Calculated properties

Cd2Hg2SeSTe2 [Pm] was studied in DFT (PBEsol), where its formation energy equals -0.30 eV/atom.
Within BEEF-vdW, Pb2CdSnS4 [R-3m] is found to have a formation energy of -0.57 eV/atom.
Hf3TiN4 [Pmmm] was studied in r2SCAN-L, where its formation energy equals -1.86 eV/atom.
Within DFT (PBEsol), CdHg6Te7 [R3m] is found to have a formation energy of -0.18 eV/atom.